Computed values

| Formula | Space group | Theory | Remark | Result |
|---|---|---|---|---|
| Ca15Rh(O2)16 | C2 | DFT-r2SCAN | the magnetic order is undecided | largest atomic moment 1.82 μB; magnetisation 0.06 T; lead of parallel spins over the best other order 0.0 meV per magnetic atom |
| MnSi62S | R3m | DFT-r2SCAN | - | largest atomic moment 3.80 μB; magnetisation 0.00 T; lead of parallel spins over the best other order -5 meV per magnetic atom |
| RbLiMn₂As₂ | P4/nmm, #129 | DFT-r2SCAN | - | largest atomic moment 4.07 μB; magnetisation 0.00 T; lead of parallel spins over the best other order -381 meV per magnetic atom |
| Cs₄Ta₂Ni₃Zn₂As₇ | P1, #1 | r2SCAN+rVV10 | - | largest atomic moment 0.56 μB; magnetisation 0.00 T; size of the spin polarisation at Fermi level 0.00 %; lead of parallel spins over the best other order -21 meV per magnetic atom |
| CrOCl | Pmmn, #59 | r2SCAN+U+rVV10 | the magnetic order is undecided | largest atomic moment 2.46 μB; magnetisation 0.74 T; lead of parallel spins over the best other order 0.0 meV per magnetic atom |
| W₆Fe₆C | Fd-3m, #227 | DFT-r2SCAN | - | largest atomic moment 2.59 μB; magnetisation 0.98 T; size of the spin polarisation at Fermi level 17 %; lead of parallel spins over the best other order 104 meV per magnetic atom |
| K2Ni2O3 | I213 | r2SCAN+U | - | largest atomic moment 1.49 μB; magnetisation 0.00 T; lead of parallel spins over the best other order -61 meV per magnetic atom |
| MoCo₂Zn | Fm-3m, #225 | DFT-r2SCAN | - | largest atomic moment 1.15 μB; magnetisation 0.48 T; size of the spin polarisation at Fermi level 72 %; lead of parallel spins over the best other order 12 meV per magnetic atom |